{"formula": "AlHCl₂_ads on tungsten (110)", "xc": "rev-vdW-DF2", "remark": "this method missed its lab check on binding energies", "adsorption Gibbs free energy ΔG_ads(T, p) at T = 200 °C and p = 10 Pa, harmonic approximation [eV]": -1.68, "adsorption Gibbs free energy ΔG_ads(T, p) at T = 300 °C and p = 10 Pa, harmonic approximation [eV]": -1.43, "adsorption Gibbs free energy ΔG_ads(T, p) at T = 400 °C and p = 10 Pa, harmonic approximation [eV]": -1.17}
{"formula": "θ-alumina", "case": "Mgᵢ, in the lowest form on its migration path", "xc": "DFT-PBEsol", "remark": "a rival form or path lies close; not checked against measurements", "P_min (q = +2, E_F at VBM), lowest principal value of the elastic dipole tensor P_ij (P > 0 for expansion) [eV]": 3.8, "intermediate principal component of the defect elastic dipole in charge state +2, Fermi energy at the valence-band maximum, positive for a defect that expands the host [eV]": 15.0, "maximum eigenvalue of the elastic dipole tensor P_ij for q = +2 and E_F = E_VBM (positive = expansive) [eV]": 21.3}
{"formula": "reaction SiH* → H* + Si* on Si-terminated C49-TiSi2(021) (axes a < c < b)", "xc": "rev-vdW-DF2", "remark": "this method missed its lab check", "activation energy from the adsorbed reactant [eV]": 0.42}
{"formula": "amorphous In-Ga-Zn oxide (In:Ga:Zn = 3:2:1)", "case": "O atom (neighbours In at 2.05 Å (which has 5 O), In at 2.15 Å (5 O), In at 2.16 Å (6 O); 3.01 Å from the defect) at an O vacancy (charge +1; the missing O was bonded to 2 In and 1 Ga; nearest metals In at 1.8 Å, In at 2.1 Å, Ga at 2.3 Å, In at 3.0 Å and Ga at 3.4 Å)", "xc": "HSE06 on r²SCAN geometries", "remark": "a learned potential made the glass; it may ionize in a larger cell; this form is never the stable one in HSE06", "N_s↑ − N_s↓ in the atom's PAW sphere [electrons]": 0.006, "atomic p spin population (PAW sphere) [electrons]": 0.027}
{"formula": "a-SiO₂ (4.1 OH/nm²)", "case": "O atom (in a molecule with no bond to the surface; bonded to S; accepting an H bond from O; one of 2 alike) of intact adsorbed MeSO3H, coverage 0.69 per nm²", "xc": "r²SCAN ΔSCF on r²SCAN+rVV10 geometries", "remark": "its lab check passed, but had no case like this; one small patch, and a learned potential made the glass; the surface is metastable, as it has a lower form", "BE(O 1s) relative to E_vac of the surface prior to adsorption (single-line experimental calibration) [eV]": 537.82, "O 1s core-level shift with respect to the substrate line [eV]": -0.38, "initial-state term of ΔE_B(O 1s) relative to the substrate line [eV]": -0.43, "O 1s XPS shift due to final-state effects, measured from the substrate's own peak [eV]": 0.05}
{"formula": "gas-phase dissociative ionization e⁻ + SnMeI → SnI⁺ + CH3 + 2 e⁻", "xc": "r²SCAN-D4//ωB97X-D3(BJ)", "remark": "not checked against measurements", "thermodynamic threshold (T = 0 K) [eV]": 9.15}
{"formula": "InGaZnO₄ in a low-density amorphous state at 5.53 g/cm³", "case": "In atom (with a share of the trapped electrons; neighbours O at 2.06 and 2.14 Å; nearest metal Zn at 2.56 Å; 2.48 Å from the defect) at an O vacancy holding one H (charge -1; as H on metal; the missing O was bonded to 2 In and 1 Ga; nearest metals Ga at 2.0 Å, In at 2.6 Å, In at 2.9 Å, Ga at 2.9 Å and Zn at 3.3 Å)", "xc": "DFT (r2SCAN)", "remark": "not checked against measurements; a learned potential made the glass; metals trap two of the electrons, and in HSE06 such forms are almost never as stable as charge +1; without the cell's charged background, about 0.2 eV higher per unit of positive charge; with the core hole its sign may differ", "initial-state ΔBE(In 1s) vs. the In mean in the defect-free film [eV]": 0.28, "initial-state contribution to the In 1s binding energy shift, referenced to the same atom with no defect present [eV]": 0.58}
{"formula": "non-crystalline In-Ga oxide of metal composition In:Ga = 1:1", "case": "O atom (neighbours In at 2.05 Å (which has 5 O), In at 2.09 Å (6 O), In at 2.09 Å (6 O)), defect-free, quenched sample 2, rearranged to a lower form, 1 eV broadening, energy scale calibrated to ZnO's measured peak", "xc": "r²SCAN with a full core hole", "remark": "not checked against measurements; a learned potential made the glass", "O K-edge XANES peak height (absolute cross section, peak 1 of 3) [Mb]": 0.91, "absolute height of the 2nd of 3 peaks in the oxygen K-edge absorption spectrum [Mb]": 0.80, "O K-edge XANES peak cross-section (peak 3 of 3) [Mb]": 0.75}
{"formula": "slab model of the monoclinic HfO₂ (110) surface (P21/c, free-standing, 7 cation layers)", "case": "bare", "xc": "r²SCAN+rVV10", "remark": "the same calculation in HSE06 missed its lab check; the k-mesh can miss a band edge", "IP (bulk VBM, higher-vacuum-level side) [eV]": 6.27, "ionization energy (IE) from the bulk VBM to the lower of the two faces' vacuum levels [eV]": 6.21}
{"formula": "hexagonal BaMo₃Se₃", "sg": "P6₃/m, #176", "case": "r2SCAN structure", "xc": "r²SCAN + Boltzmann transport with a constant mean free path", "remark": "this method missed its lab check; the mean Hall coefficient's sign depends on the scattering that is assumed; may not be converged; so anisotropic that a polycrystal's value can lie far from the mean", "295 K ordinary Hall coeff. (low field, B along a, − for electrons, + for holes) [×10⁻¹⁰ m³/C]": -7.68, "low-field ordinary R_H (295 K, H ∥ c) [×10⁻¹⁰ m³/C]": -15.3, "direction-averaged ordinary low-field Hall coefficient R_H at 295 K (negative for electrons) [×10⁻¹⁰ m³/C]": -10.2}
{"formula": "hexagonal zinc oxide (ZnO)", "sg": "P6₃mc, #186", "case": "(0001) extrinsic stacking fault", "xc": "DFT (r2SCAN)", "excess volume per unit fault area, ΔV/A [Å]": 0.037, "fault-induced potential step ΔV (electron potential energy), crossing towards the cation face [eV]": -0.250}
{"formula": "reaction CH₂CC* + O* → CHCC* + OH* on the Ru(101̄5) surface", "xc": "harmonic transition-state theory on optB88-vdW//rev-vdW-DF2", "remark": "the same calculation in rev-vdW-DF2 missed its lab check on barriers; a much lower path may exist", "200 °C forward rate constant per site at unit coverages, log10(k/s⁻¹)": -5.6, "300 °C forward rate constant per site at unit coverages, log10(k/s⁻¹)": -2.3, "400 °C forward rate constant per site at unit coverages, log10(k/s⁻¹)": 0.1, "lg(k_rev/s⁻¹) at 300 °C, site-normalised, unit coverages": 1.8}
{"formula": "gas-phase dissociative electron attachment e⁻ + MgH(OiPr) → Mg(OiPr)⁻ + H", "xc": "CCSD(T)//ωB97X-D3(BJ)", "remark": "not checked against measurements", "thermodynamic threshold (T = 0 K) [eV]": 1.70}
{"formula": "Si(001)-(2×1) slab with the remaining surface sites passivated by hydrogen", "case": "band of the umbrella of SiH3 bonded to Ge (one mode per cell) at the reacting site after the step SiH4(g) → SiH3* + H* (at the two atoms of one dimer (bare Si and bare Ge)), 2.4 nm² cell", "xc": "DFT-PBEsol", "remark": "not checked against measurements; the product may have lower forms", "IR intensity per cell with the field normal to the surface [km/mol]": 120}
{"formula": "the gas-phase reaction Cu(hfac)2(OMe2) → Cu(hfac)2 + Me2O", "case": "hfac: hexafluoroacetylacetonato", "xc": "a collision-limit estimate on ωB97M-V//PBE0-D3(BJ)", "remark": "not checked against measurements", "upper limit of log10 k∞ (k∞ in s⁻¹) at 200 °C": 11.4, "upper limit of log10 k∞ (k∞ in s⁻¹) at 300 °C": 12.6}
{"formula": "cubic iridium (Ir)", "sg": "Fm3̄m, #225", "case": "B atoms dispersed at random in the lattice interstices, 12.0 per 100 lattice sites", "xc": "DFT-PBEsol", "typical B–B nearest-neighbor distance [Å]": 2.82, "typical shortest B–Ir distance for each B atom [Å]": 2.04, "typical Ir–Ir nearest-neighbor distance [Å]": 2.65}
{"formula": "transfer of one hydrogen atom from adsorbed MoO₂(NH₃)Br₂ to the Mo/N-terminated β-Mo₂N(001) surface to leave adsorbed MoO₂(NH₂)Br₂", "xc": "harmonic transition-state theory on optB88-vdW//rev-vdW-DF2", "remark": "the same calculation in rev-vdW-DF2 missed its lab check on barriers; a much lower path may exist", "log10 of the rate constant of the forward reaction in s⁻¹ at 200 °C": -6.0, "log10 of the rate constant of the forward reaction in s⁻¹ at 300 °C": -2.7, "log10 of the rate constant of the forward reaction in s⁻¹ at 400 °C": -0.4, "lg(k_rev/s⁻¹) at 300 °C, site-normalised, unit coverages": -1.5}
{"formula": "stack of monoclinic HfO2(001) between TiN(111) electrodes", "case": "interface 2", "xc": "DFT (r2SCAN)", "remark": "one small model of the interface; the same calculation in HSE06 failed its lab check on electron barriers", "barrier for holes between the metal Fermi level and the oxide valence band edge [eV]": 3.65}
{"formula": "CH₂CHCH₂ on Al/Ir-terminated IrAl(110)", "xc": "rev-vdW-DF2", "smallest bond length between C of the adsorbate and Ir of the surface [Å]": 2.18, "maximum C–H bond distance in the adsorbate [Å]": 1.10, "length of the longest C-C bond within the adsorbed species [Å]": 1.49}
{"formula": "scission of SiClN(CH₃)₂* into SiN(CH₃)₂* and Cl* on the (011) face of PtSi terminated by Si (axes b < a < c)", "xc": "r²SCAN+rVV10//rev-vdW-DF2", "remark": "the same calculation in rev-vdW-DF2 missed its lab check", "activation energy from the adsorbed reactant [eV]": 0.88}
{"formula": "bare Pt(111) surface", "case": "one impact of a neutral 14.3 eV Xe atom, incident at 45° from the normal, on a line that passes 1.71 Å from Pt at the top and 0.47 Å from Pt at the top, slab at 0 K, depths below the host's highest atom, negative above it", "xc": "r²SCAN molecular dynamics", "remark": "one trajectory, not a mean", "kinetic energy of the projectile at t = 90.2 fs [eV]": 9.18, "kinetic energy of the projectile at t = 108.3 fs [eV]": 7.47, "kinetic energy of the projectile at t = 116.3 fs [eV]": 6.36, "kinetic energy of the projectile at t = 129.1 fs [eV]": 6.78, "kinetic energy of the projectile at t = 168.3 fs [eV]": 7.80, "kinetic energy of the projectile at t = 206.7 fs [eV]": 7.81}
{"formula": "thermal ALD of Mo on Mo(110) from Mo(PhEt)2, then NH3, then H2", "case": "doses: 10 Pa for 2 s then 100 Pa for 10 s then 100 Pa for 10 s, with 5 s purges, PhEt: ethylbenzene", "xc": "a mean-field microkinetic model on r²SCAN+rVV10//rev-vdW-DF2 (worse than guessing on published processes)", "remark": "this model missed its lab check; the model has no sink for the precursor's carbon, so any that stays limits growth; no growth of Mo, with solid MoC favoured; that may be false, as this functional puts deposition too far uphill", "net Mo growth per cycle at 100 °C [atoms/nm²]": 0.00, "net Mo growth per cycle at 200 °C [atoms/nm²]": 0.00}
{"formula": "the reaction CHNH2* → CNH2* + H* on Al/Sc-terminated Al3Sc(111)", "xc": "rev-vdW-DF2", "remark": "this method missed its lab check", "activation energy from the adsorbed reactant [eV]": 1.31}
{"formula": "4H-silicon carbide", "sg": "P6₃mc, #186", "case": "Bᵢ, net spin 1 μB at charge +2 and 0 μB at charge +1", "xc": "DFT (r2SCAN)", "remark": "other motions may carry the capture; such barriers missed their lab check, and real ones can be far lower", "Marcus barrier height for electron trapping at the defect with charge +2 [eV]": 0.42}